YScN<sub>2</sub> in P3m1, Li<sub>i</sub>[0], 36-atom cell by GGA-PBEsol → maximum atomic displacement in the host lattice 0.238 Å
Ga<sub>3</sub>Al<sub>2</sub>As<sub>3</sub>P<sub>2</sub> in Cm by PBE+D3(BJ) (remark: doubtful) → m<sub>e</sub>* 0.10 mₑ